crystal, symmetry, functional, formation energy [eV/atom]
Y4AgHg3, "I4/mmm, #139", GGA-PBEsol, -0.55
RuSb, "Pnma, #62", r2SCAN+rVV10, -0.16